DFT results

the aqueous equilibrium [Cr(C2H6O7P2)(H2O)4]⁺ ⇌ [Cr(C2H5O7P2)(H2O)4] + H⁺, ligand, in any protonation state: 1-hydroxyethane-1,1-diphosphonate / ωB97M-V/C-PCM//B3LYP-D4 with no outer waters and a literature proton hydration energy (remark: the same calculation in ωB97M-V/SMD missed its lab check) / acid dissociation constant (pKa) at 25 °C: -2.5
the reaction Ir(cod)(Cp)* + H* → Ir(cod)* + CpH* on Ir(211) precovered with 5.5 H per nm², 1.82 nm² cell, cod: 1,5-cyclooctadiene / harmonic transition-state theory on RPBE//rev-vdW-DF2 (remark: an adsorbate's ring lies on the surface, and has nearly left its metal; the barrier may be far too high, as the path may not begin at the reactant's lowest pose; the path may rise further; the barrier may be too low, as DFT didn't follow the whole path; only an estimate, as no saddle converged; may be too fast, as any rise to the separated fragments isn't counted) / log10 k_fwd (s⁻¹ per site, unit coverages) at 200 °C: 4.3 / log10 k_fwd (s⁻¹ per site, unit coverages) at 300 °C: 5.9 / log10 k_fwd (s⁻¹ per site, unit coverages) at 400 °C: 7.1
gas-phase dissociative electron attachment e⁻ + PH(NEtMe)2 → P(NEtMe)2 + H⁻ / PBE0-D3(BJ)//ωB97X-D3(BJ) (remark: not checked against measurements) / minimum energy thermochemically required for the reaction at 0 K: 2.51 eV
elementary step CH2NH2* + * → CH2NH* + H* on Pt(111) / r2SCAN+rVV10//rev-vdW-DF2 (remark: the same calculation in rev-vdW-DF2 missed its lab check) / energy barrier for the surface reaction from the adsorbed initial state: 1.33 eV
SiC (4H polytype, (000-1) surface, each top C singly H-terminated), etch step (*Si)CH3 + H(g) → *Si• + CH4(g) (H• breaking the last C-Si back bond, from the C side; once the site has reacted with 2 H2), 0.98 nm² surface cell / r2SCAN+rVV10 (remark: this method missed its lab check on barriers; a lower path may exist; on the hexagonally stacked one of this polytype's two terraces; semilocal DFT tends to lower or remove radicals' barriers) / activation energy Ea with respect to the adsorbed reactant state: 0.24 eV / TS energy relative to isolated reactants: 0.16 eV / effective barrier (largest energy rise from an earlier to a later state along the pathway, including desorption): 0.24 eV
In vacancy near where Al2O3 meets the cation-terminated (001) face of In0.5Ga0.5As, 9.3 Å into the In0.5Ga0.5As from interface 2, the lower cation-terminated (001) face of In0.5Ga0.5As against Al2O3, at a site bonded to 4 As / TASK (remark: one site in one model; shallow levels aren't counted; the defect moves or rebonds away from this site) / stable charge state at the VBM of In0.5Ga0.5As: 1 e / lowest-energy charge state with the Fermi level at the In0.5Ga0.5As CBM: -3 e
CuAu-ordered GaAlAs2 (P-4m2), interstitial Mn, an ordered alloy / DFT-HSE06 (remark: a lower state may be missing; this method missed its lab check on levels) / free-to-bound emission linewidth at 300 K (hole capture in charge state +1): 0.45 eV
Ni2Al3 (P-3m1), Fe migration by the vacancy mechanism, on Ni's site, paired with a vacancy of Ni / DFT-r2SCAN (remark: not checked against measurements) / impurity–vacancy binding energy (positive if attractive): 0.13 eV
amorphous Si40O40N18C10H14 cell representing SiOCN with 11 at.% H, reaction Si-C + CH3OH → Si-OCH3 + H-C of one molecule with one Si-C bond, at a single typical bond 1.88 Å long, where the attacked Si has 2 Si–O, 1 Si–N and 1 Si–C bonds and the leaving C has 2 C–H and 2 C–Si bonds, the reacting one at 106°, 106° and 129° to the others / r2SCAN on r2SCAN+rVV10 geometries (remark: barely checked against measurements; the glass is a bond-switching model; probably about 0.2 eV too low, to judge by coupled cluster on molecules) / energy of the transition state with respect to the separated reactants (free molecule and glass): 2.28 eV / activation energy Ea from the lowest-energy pre-reaction state at the bond: 1.88 eV
InP, complex formed by a Si dopant on an In site and an interstitial H atom, charge 0, C3v symmetry, local vibrational mode: the 6th highest of 7, mostly of atoms other than the defect's H and Si, degenerate, in a phonon gap / DFT-r2SCAN / mode KE fraction on one P at 2.31 Å from defect Si (max. of 3 values): 0.40 / kinetic energy fraction of the mode localized on the 2nd largest contributor of the 3 P neighbors at 2.31 Å from the defect Si: 0.20 / kinetic energy fraction of the mode localized on a P atom near the defect: 0.06 / squared amplitude of the normalised mass-weighted eigenvector on a P atom 2.31 Å from the defect Si, 3rd largest of 3 such values: 0.05
a free-standing (101) film of 5 cation layers cut from tetragonal (P42/nmc) Hf0.5Zr0.5O2, indexed on a 3.6 × 3.6 × 5.2 Å cell, Hf and Zr in alternate planes, with 2 × (O replaced by NH) on each face per 45 Å² cell / r2SCAN+rVV10 (remark: not checked against measurements; the bare film is only metastable; sensitive to the arrangement of H) / ionization potential change ΔI compared with the bare slab (bulk valence band top to vacuum level, both faces averaged): -0.95 eV
OZn, complex formed by a Cu dopant on a Zn site and an In dopant on a Zn site, lowest-energy structure taken separately for each charge / DFT-HSE06 (remark: not checked against measurements) / minimum principal component of the elastic dipole tensor for q = 0 (positive = expansive): 5.5 eV / second-largest principal component of the elastic dipole tensor for charge state 0 (positive if the defect expands the lattice): 8.1 eV / elastic dipole tensor, max. principal value (q = 0, > 0 for expansion): 9.5 eV